First-principles data

DFT-PBEsol gives NbAs2 (niobium diarsenide) in C2/m, no. 12 (-3% equibiaxial strain in (100), other strain components zero) an energy relative to the unstrained cell of 34.21 meV/atom and a mean in-plane stress, positive in tension of -10.81 GPa.
BEEF-vdW predicts that Zr2Co2Sn in P4/mbm, no. 127 (uniaxial ε_[001] = +3%, ε⊥ = 0) has a density of states within about 0.2 eV of the Fermi level of 0.959 states/eV per atom, an energy relative to the unstrained cell of 8.693 meV/atom and a uniaxial stress, positive in tension of 5.194 GPa.
DFT (r2SCAN) predicts that Fe3CoPtNi7 in Pmm2, no. 25 has a lattice constant a of 3.565 Å, a lattice constant b of 3.607 Å, a lattice constant c of 10.59 Å, a density of 10.15 g/cm³ and a mean distance to the nearest neighbour of 2.479 Å.
DFT-PBEsol predicts that CsAgBr2Cl in I4/mmm, no. 139 has a refractive index at 589 nm of 1.022, an extinction coefficient at 589 nm of 1.057, a refractive index at 193 nm of 2.119, an extinction coefficient at 193 nm of 0.618 and a lowest optical phonon at the zone centre (negative if imaginary) of 22.37 cm⁻¹.
DFT (r2SCAN) predicts that Sc4RuPd2Zn in R-3m, no. 166 has a lattice constant a of 4.624 Å, a lattice constant c of 22.81 Å, a density of 6.595 g/cm³ and a mean distance to the nearest neighbour of 2.779 Å.
r²SCAN+rVV10 gives Nb3VCr2Co2 in Cmmm, no. 65 a volume of 13.6 Å³/atom.
SCAN+rVV10 predicts that Au4Zn2Al in I4/mmm, no. 139 (+2.4% equibiaxial strain in (001), other strain components zero) has a calculated band gap of 0.00 eV.
EAM (force field) predicts that Pt7Ni in Fm-3m (-3% uniaxial strain along [111]) has a volume of 14.4 Å³/atom.
DFT (r2SCAN) predicts that IrCu5 in P4/mmm, no. 123 has a volume of 12.0 Å³/atom.
DFT (r2SCAN) predicts that AgBC4N4 (silver tetracyanoborate) in P-43m, no. 215 (+0.8% (001) biaxial strain) has a volume of 18.9 Å³/atom.
DFT-PBEsol gives Al5Ga2P6As in R3m, no. 160 (1 GPa) a hole mass (harmonic mean over directions) of 0.372 m_e.
DFT-PBEsol predicts that Cu2ZnSiS3Te in Cm (Cm order with 50% unlike pairs) has a lattice constant a of 7.685 Å, a lattice constant b of 7.523 Å, a lattice constant c of 6.571 Å, a density of 4.732 g/cm³ and a mean distance to the nearest neighbour of 2.260 Å.
DFT-PBEsol gives Si3C2Ge in Cm, no. 8 (+1.5% (001) biaxial strain) a longest distance from C to its first shell of neighbours of 2.053 Å and a strain normal to the (001) plane of -1.107 %.
r²SCAN+rVV10 gives Sc2Rh4ZnAl in R-3m an energy of formation of -1.01 eV/atom.
MACE-MPA-0 (machine-learned potential) predicts that Nb6MoNi5 in Immm, no. 71 has an energy of formation of -0.08 eV/atom.
optB88-vdW predicts that C18H16S2 in P21/c, no. 14 (1.5 GPa) has a mean electron mass of 2.51 m_e.
SCAN+rVV10 predicts that Sc2NbAs3 in I4/mmm, no. 139 (remark: doubtful: the cell isn't fully relaxed) has an energy of formation of -1.11 eV/atom.
hybrid DFT (HSE06) gives TiPd austenite (5 GPa) a calculated band gap of 0.00 eV.
BEEF-vdW gives BaZn2Bi2 in P-3m1, no. 164 a volume of 33.2 Å³/atom.
DFT (r2SCAN) gives SrLa2HfO6 in R-3, no. 148 an energy of formation of -3.66 eV/atom.
SevenNet-0 (machine-learned potential) gives YIG garnet a lowest optical phonon at the zone centre (negative if imaginary) of 90.62 cm⁻¹.
DFT (r2SCAN) predicts that Mn4N (tetramanganese nitride) in Pm-3m, no. 221 (+3% (110) biaxial strain) has a calculated band gap of 0.00 eV.
DFT (r2SCAN) gives La2Ni4P3 in I-4m2 an energy of formation of -1.01 eV/atom.
OFR2 predicts that Pt2PdNi3 in P2/m, no. 10 (constrained to the Co2PdNi3 lattice) has a net moment of 0.43 μB/atom.